1. cubic Ta-Ir-Co compound TaIrCo<sub>4</sub> (F-43m), neutral V<sub>Ta</sub>, calculated in a cell of 24 atoms: r2SCAN DOS within ~0.4 eV of E<sub>F</sub> 0.931 states/eV per atom, DOS spin polarization near E<sub>F</sub> -49.45 %, net spin magnetization integrated over the cell 30.18 Bohr magnetons, highest spin magnetic moment among all atomic sites 1.953 Bohr magnetons
2. tetragonal Ca-Sc-In compound CaSc<sub>2</sub>In<sub>9</sub> (P4/mmm), neutral Sc<sub>i</sub>, calculated in a cell of 24 atoms: MS-PBEl DOS within ~0.4 eV of E<sub>F</sub> 0.471 states/eV per atom
3. tetragonal ordered LaP<sub>0.2</sub>Sb<sub>0.8</sub> (I4/mmm): MVS DOS within ~0.4 eV of E<sub>F</sub> 0.083 states/eV per atom
4. rutile vanadium dioxide (P4<sub>2</sub>/mnm), Ir<sub>V</sub>, 1 out of 8: PBEsol DOS within ~0.4 eV of E<sub>F</sub> 0.495 states/eV per atom, DOS spin polarization near E<sub>F</sub> 63.04 %, net spin magnetization integrated over the cell 5.631 Bohr magnetons, highest spin magnetic moment among all atomic sites 0.793 Bohr magnetons
5. tetragonal Zr-Pt-Sn compound ZrPt<sub>6</sub>Sn (P4/mmm), W<sub>Zr</sub>, 1 out of 4: AM05 DOS within ~0.4 eV of E<sub>F</sub> 0.463 states/eV per atom
6. PtPd9Zn2 (P4/mmm), neutral Pd vacancy (site 3 of 4), 48-atom cell: r2SCAN DOS within ~0.4 eV of E<sub>F</sub> 1.047 states/eV per atom
7. monoclinic niobium iridium palladium silicide (Nb<sub>4</sub>IrPd<sub>3</sub>Si<sub>4</sub>) (Pm), Ta<sub>Nb</sub> (site 3 of 4), 1 out of 8: r2SCAN+SOC DOS within ~0.4 eV of E<sub>F</sub> 0.489 states/eV per atom
8. MoCuAl4 (I4/mmm), neutral Cu vacancy, 24-atom cell: HSE06 DOS within ~0.4 eV of E<sub>F</sub> 0.140 states/eV per atom
9. orthorhombic CsTlTcFCl<sub>5</sub> (Imm2): r2SCAN (remark: doubtful: the average over energy may be far from the value at the Fermi level itself, and can even change the other way) DOS within ~0.4 eV of E<sub>F</sub> 0.884 states/eV per atom
10. hexagonal ordered Sr<sub>0.5</sub>Ca<sub>0.5</sub>Pd<sub>2</sub>In (P-6m2), neutral V<sub>Pd</sub> (11-fold site), calculated in a cell of 32 atoms: HSEsol DOS within ~0.4 eV of E<sub>F</sub> 0.401 states/eV per atom
11. monoclinic Mo-Al compound MoAl<sub>4</sub> (Cm): WC DOS within ~0.4 eV of E<sub>F</sub> 0.361 states/eV per atom
12. hexagonal Ru-Ir compound Ru<sub>9</sub>Ir (P-6m2), Au<sub>Ru</sub> (site 3 of 5), Au doping level: 11.1%: WC (remark: doubtful: the average over energy may be far from the value at the Fermi level itself, and can even change the other way) DOS within ~0.4 eV of E<sub>F</sub> 0.859 states/eV per atom